Calculated properties

| Crystal | System | Theory | Remark | Core-level O 1s binding-energy shift (relative to its element's mean in the defect-free film) [eV] |
|---|---|---|---|---|
| amorphous InGaZnO4 (cooled at 3 K/ps) | O atom (neighbours Ga at 1.80 Å (which has 4 O), Zn at 1.91 Å (4 O), In at 2.21 Å (5 O); 3.5 Å from the defect) at an O vacancy holding one H (charge -1; as H on metal; the missing O was bonded to 2 In and 1 Ga; nearest metals Ga at 1.5 Å, In at 1.8 Å, In at 2.3 Å, Zn at 3.1 Å and Zn at 3.2 Å) | HSE06 ΔSCF on r²SCAN geometries | not checked against measurements; a learned potential made the glass; it may ionize in a larger cell; metals trap two of the electrons, and in HSE06 such forms are almost never as stable as charge +1; without the cell's charged background, about 0.2 eV higher per unit of positive charge | -0.35 |